First-principles data

PBEsol run on AsNO (I212121), on the lattice of PNO finished: calculated smallest direct gap = 3.111 eV
r2SCAN run on Ge4 Mo1 Ni2 Zr1 (P4mm) finished: average DOS within approximately ±0.2 eV of the Fermi level = 0.500 states/eV per atom, electron spin polarization in an energy window around EF = -35.85 %, largest single-site spin moment (m_max) = 0.347 μ_B
GW (G0W0@r2SCAN) run on C10H6S2 (P-1) finished: calculated smallest direct gap = 4.579 eV
rev-vdW-DF2 run on Ir5 Mo1 Si4 (P4/mmm) finished: average DOS within approximately ±0.2 eV of the Fermi level = 0.446 states/eV per atom
PET-MAD-S 1.6 (machine-learned potential) run on Ni1 O1 Zr3 (Cmcm), +1% axial strain in the [100] direction finished: volume = 16 Å3/atom
TM run on Cd2 Pb3 Se5 (R-3m) (remark: doubtful: it includes the strain energy of another functional's geometry) finished: formation enthalpy = -0.5 eV atom⁻¹
PBEsol run on Au2 Ti1 Zn1 (P4/mmm) finished: K0 = 141 GPa
PBEsol run on Mg1 Se1 Te3 Zn3 (P3m1) (remark: doubtful) finished: static dielectric constant κ = 11
r2SCAN run on Cr4 Mo2 W1 (R-3m) finished: calculated Eg = 0.0 eV
TASK run on titanium orthosilicate (I41/a) finished: calculated smallest direct gap = 3.249 eV
SevenNet-0 (machine-learned potential) run on BaTaO3 (Pm-3m) finished: volume = 14 Å3/atom
HSE06+D3(BJ) run on C6H4S4 (P21/c) (remark: doubtful) finished: conduction-band effective mass = 1.31 m_e